Simulation summary

formula & space group & case & observed & theory & remark & result \\
\hline
ordered In$_{0.5}$Al$_{0.5}$As & R3m & substitutional tin on the arsenic site (next to 1 Al and 3 In), 7.14% Sn doping & - & DFT (r2SCAN) & - & unit-cell parameter a 4.167 Å; c-axis lattice parameter 20.74 Å; ⟨d⟩ from the doped site to its 4 NNs 2.688 Å; lattice volume change on a per-atom basis 1.708 % \\
TaS2 & R-3m & sheet, 1 layer & - & vdW-DF2 & - & density of states within about 0.2 eV of the Fermi energy 0.529 states/eV per atom \\
Na2TaNbO6 & C2 & - & - & MACE-MPA-0 (machine-learned potential) & - & mean atomic volume 14.1 A^3/atom \\
YOH & P4/nmm & - & - & vdW-DF-cx & doubtful: it includes the strain energy of another functional's geometry & formation energy per atom -2.49 eV/atom \\
Ga$_{3}$PAsSb & P3m1 & (11$\bar{2}$0) surface plane, 4.1-Å-thick slab & - & DFT-PBEsol & - & electron affinity 3.80 eV \\
GeSiN2O & P21 & (100) surface, 4.8 Å film & - & DFT-PBEsol & - & computed E$_{g}$^dir 2.802 eV \\
ordered K$_{0.5}$Li$_{0.5}$AuS & Amm2 & (010) surface plane, 5.9-Å-thick slab & - & DFT-PBE & doubtful: the cells may differ in a second way, such as a distortion that only some of them made, so their differences needn't come from the stated change & E$_{surf}$ 0.07 J/m2 \\
intermetallic PtCu$_{5}$ & Cmmm & - & - & DFT-PBEsol & - & density of states within about 0.2 eV of the Fermi energy 0.320 states/eV per atom \\
aluminum arsenide & - & (110) film, thickness: approx. 14 Å & - & revTPSS & - & valence band maximum below the vacuum level 5.40 eV \\
Ta$_{3}$Nb$_{2}$VAsP$_{5}$ & Cm & - & - & DFT-PBE & doubtful: it includes the strain energy of another functional's geometry & formation energy referenced to the Cm phases of Ta$_{3}$Nb$_{3}$AsP$_{5}$ and Ta$_{3}$V$_{3}$AsP$_{5}$ 0.870 meV per atom \\
ordered AlP$_{0.5}$As$_{0.5}$ & P3m1 & - & - & HSEsol & - & computed largest E$_{g}$ near the Fermi energy 2.475 eV; computed E$_{LUMO}$ − E$_{HOMO}$ 2.475 eV \\
tantalum(V) oxide & Pmmn & (010) surface plane, 19.7-Å-thick slab & bulk Ta2O5 (orthorhombic): band gap = 4.1 eV & HSEsol & - & computed bandgap energy 2.44 eV \\
hafnium tungsten oxide (HfWO$_{4}$) & P4/mmm & (101) surface plane, 5.7-Å-thick slab & - & DFT (LDA) & - & density of states within about 0.2 eV of the Fermi energy 0.643 states/eV per atom \\
CrVO4 & I41md & (110) surface, 9.1 Å film & - & SevenNet-0 (machine-learned potential) & - & E$_{surf}$ 0.59 J/m2 \\
lanthanum palladium antimonide (LaPd$_{2}$Sb$_{2}$) & P4/nmm & (100) surface plane, 7.0-Å-thick slab & - & r2SCAN+rVV10 & - & vacuum work function 4.18 eV \\
hexagonal zinc metatitanate & - & - & formation enthalpy = -309.1 kcal/mol (298 K) & DFT (r2SCAN) & - & formation energy per atom -2.66 eV/atom \\